- clean m-HfO<sub>2</sub>(001), intact adsorbed iPrOH, 0.95 nm⁻² coverage: r²SCAN on r²SCAN+rVV10 geometries (remark: the surface is metastable, as it has a lower form; at best metastable, as a reacted form is lower; a bond of the surface opens) shift of the vacuum level by the adsorbate (relative to the adsorbate-free surface) -0.74 eV